First-principles data

With GGA-PBEsol, we obtain for a neutral Sc vacancy (8-fold site) in Sc5As3 (P63/mcm) (48-atom cell) a density of states within about 0.4 eV of the Fermi level of 0.735 states/eV per atom. Calculations on Br2CsFSn (P21/m) with HSE yield a shortest distance between two atoms of 2.038 Å. With GGA-PBEsol, we obtain for the (110) face of HfNiPd (I4mm) (11.6 Å film) a density of states within about 0.2 eV of the Fermi level of 0.635 states/eV per atom. Calculations on the (10-10) surface of Mg2Pd3Sn (P-3m1) (15.6 Å film) with HSE yield a work function of 3.77 eV. Calculations on a Bi dopant on a Ta site in S8Ta2VW (P-6m2) (1 in 6) with r²SCAN yield a density of states within about 0.4 eV of the Fermi level of 0.299 states/eV per atom, a spin polarisation near the Fermi level of -9.89 % and a largest spin moment on one atom of 1.056 μB. Calculations on a neutral vacancy on the La sublattice in CaLa2NSb (P4/mmm) (30-atom cell) with HSE yield a density of states within about 0.4 eV of the Fermi level of 0.448 states/eV per atom. Calculations on LaMg2Pd2 (I4/mmm) with optB88-vdW yield a density of states within about 0.2 eV of the Fermi level of 0.463 states/eV per atom. Calculations on a neutral vacancy on the Ru sublattice (next to 12 Mn, 3 Nb and 1 Ru) in Mn8NbRu3 (P3m1) (36-atom cell) with GGA-PBEsol yield a density of states within about 0.4 eV of the Fermi level of 1.161 states/eV per atom.